Formula & System & Method & Remark & Result \\
\hline
glassy SiO₂ & reaction Si-O + H2O → Si-OH + H-O of one molecule with one Si-O bond, before reaction, molecule next to a 1.63 Å scissile bond chosen as representative, where the attacked silicon has 4 O ligands and the leaving oxygen binds 2 Si at 142° to the bond & r²SCAN+rVV10 & a learned potential made the glass & Si–O distance (attacked atom to leaving atom) 1.63 Å; Si···O separation of the attacked centre and the guest molecule's O 3.19 Å; separation of the migrating hydrogen from the molecule-derived oxygen 0.97 Å; r(leaving O···transferred H) 2.46 Å \\
gas-phase dissociative electron attachment e⁻ + SbH2(tBu) → SbH2⁻ + tBu & - & r²SCAN-D4//ωB97X-D3(BJ) & not checked against measurements & thermochemical reaction threshold ΔE(0 K) 0.49 eV \\
non-crystalline In₂O₃ & O vacancy (charge +1; the missing O was bonded to 4 In; nearest metals In at 1.9 Å, In at 2.2 Å, In at 2.3 Å, In at 2.6 Å and In at 3.6 Å) & r2SCAN & not checked against measurements; a learned potential made the glass; it may ionize in a larger cell; this form is never the stable one in HSE06 & standard deviation of the full EPR spectrum due to In, Ga and H hyperfine splittings 225.8 mT; square root of the second central moment of the full EPR spectrum due to In, Ga and H hyperfine interactions without the nucleus contributing most 87.2 mT; participation ratio (PR) of the spin density as a fraction of a roughly 180-atom cell 0.077 \\
V_O with 2 added H near the a-Al₂O₃/a-InGaZn₄O₇ interface & 2.2 Å deep in a-InGaZn₄O₇, measured from interface 1 & TASK & one site in one model; one charge is only metastable; the same calculation in HSE06 missed its lab check & (+2/+1) charge transition level above the a-InGaZn₄O₇ VBM 3.43 eV \\